Calculated properties

Compound & Symmetry & Theory & Result \\
\hline
Zr8AgAl2Bi4N4 & Pm & r2SCAN meta-GGA & formation enthalpy -0.93 eV atom⁻¹ \\
AlTiO3F & P42/m & r2SCAN meta-GGA & calculated band gap 2.71 eV \\